Calculated properties

zinc-blende ZnSe, point defect Au$_{\mathrm{Zn}}$, charge -1, atom: Se with 3 Zn at 2.41 Å and 1 Au at 2.58 Å, 2.6 Å from the defect
functional: HSE06 ΔSCF on r2SCAN geometries
remark: such values missed their lab check, which had only other elements
ΔE$_{B}$(Se 3d) relative to the perfect crystal: -0.71 eV

amorphous HfO$_{2}$ on single-layer WSe$_{2}$, Se atom (bonded to 1 O at 1.72 Å and 3 W at 2.49 to 2.54 Å; 1.7 Å from the defect's centre; 1.4 Å into the monolayer WSe2 from the interface) at an O dangling bond (backed by one Hf) (charge +1; 0.3 Å into the amorphous HfO2 from the interface) in a stack
functional: r2SCAN ΔSCF on HSE06+D3(BJ) geometries
remark: atoms' shifts narrowly missed their lab check; one small model of the interface; includes a wider rearrangement of the stack; atoms move off their sites
ΔE$_{B}$(Se 3d) relative to the mean defect-free monolayer WSe$_{2}$ line: 1.99 eV